Computed values

We ran DFT-r2SCAN on PbSnSSe [#160] (remark: without LO-TO splitting) and found that its highest-frequency Γ mode without LO–TO splitting is 190 cm⁻¹. We ran DFT-PBEsol on VTi2SiC4 [P3m1] (on the lattice of WTi2SiC4) (remark: without LO-TO splitting) and found that its highest-frequency Γ mode without LO–TO splitting is 732 cm⁻¹. When Hg7S2Se2Te3 [#160] is calculated with Stillinger-Weber (force field) (remark: without LO-TO splitting), the highest-frequency Γ mode without LO–TO splitting is 327 cm⁻¹. When In2CS [I-42d] is calculated with PET-OMat-S+D3(BJ) (machine-learned potential) (remark: without LO-TO splitting), the highest-frequency Γ mode without LO–TO splitting is 609 cm⁻¹. We ran DFT-PBEsol on L12 PtNi3 [Pm-3m] (+0.5% biaxial strain in the (001) plane) (remark: without LO-TO splitting) and found that its highest-frequency Γ mode without LO–TO splitting is 264 cm⁻¹. When Hf2NiGa [#123] is calculated with DFT-HSE06 (remark: without LO-TO splitting), the highest-frequency Γ mode without LO–TO splitting is 192 cm⁻¹. When AuCu4 [#139] is calculated with DFT-PBEsol (remark: without LO-TO splitting), the highest-frequency Γ mode without LO–TO splitting is 235 cm⁻¹. When ordered Mg0.5Cd0.5Te [#115] (external pressure of 0.5 GPa) is calculated with DFT-r2SCAN (remark: without LO-TO splitting), the highest-frequency Γ mode without LO–TO splitting is 261 cm⁻¹.